DFT results

[r2SCAN] ordered WSe0.5Te1.5 (P-6m2, no. 187), P3m1 order with 0% unlike pairs (remark: doubtful: it includes the strain energy of another functional's geometry): formation enthalpy = -0.17 eV atom⁻¹
[PBE] ordered MnGa0.5Al0.5 (Pmmm, no. 47): formation enthalpy = -0.21 eV atom⁻¹
[SCAN] ordered W0.5Mo0.5Te2 (Cm, no. 8) (remark: doubtful: it includes the strain energy of another functional's geometry): formation enthalpy = -0.12 eV atom⁻¹
[PBE] ordered Si0.5Sn0.5 (P63/mmc, no. 194) (remark: doubtful: it includes the strain energy of another functional's geometry): formation enthalpy = 0.40 eV atom⁻¹